Calculated properties

1. natively oxidized Cu (modeled by Cu$_2$O(100), 5.6 μ-OH/nm²) vs amorphous SiO$_2$ (4.1 OH/nm²), initial uptake of tricarbonyl(trimethylenemethane)ruthenium after the inhibitor butanethiol (100 Pa; a layer with a one-molecule gap in each cell wherever it stays), precursor pressure of 10 Pa: transition-state theory on r²SCAN+rVV10 (no better than guessing on published processes) (remark: this method missed its lab check on sticking probabilities; first steps on ideal surfaces, not a film's selectivity; one patch of a glass that a learned potential made; the reference surface relaxed to a lower form; the slab has a lower form; this approach missed its lab check on selectivity; uptake on oxidised Cu may be too low) lg of the uptake rate on surface-oxidised Cu relative to that on SiO$_2$, at 150 °C -37.1